Calculated properties

sapphire (alumina), Si–Hf complex (SiAl–HfAl), charge -1, spin 1/2, about C3 symmetry, nucleus: Al with 6 O at 1.78 to 1.99 Å, 3.0 Å from the atom with the most spin, mean of 3 alike by PBEsol on HSE06 geometries (remark: this charge is never the stable one; the isotropic part lacks core polarization) -> ²⁷Al Fermi contact coupling A_iso 16.3 MHz, ²⁷Al anisotropic hyperfine constant b (A∥ = a + 2b) 0.69 MHz
wurtzite AlN [P63mc], Re on Al's site, charge +2, spin 1, about C3v symmetry, nucleus: Al with 4 N at 1.86 to 1.95 Å, 3.19 Å from the atom with the most spin, mean of 6 alike by PBEsol on HSE06 geometries (remark: the isotropic part lacks core polarization) -> ²⁷Al Fermi contact coupling A_iso 10.8 MHz, ²⁷Al anisotropic hyperfine constant b (A∥ = a + 2b) 1.29 MHz